DFT results

- ScCuSnS3 (P21/m): HSE06 (remark: without LO-TO splitting) highest Γ-point phonon frequency 307 cm-1